DFT (r2SCAN) gives the (001) surface of ScZr3Co2 (Cmme) an adsorption energy of the undissociated H₂ molecule with the r²SCAN meta-GGA of -0.28 eV.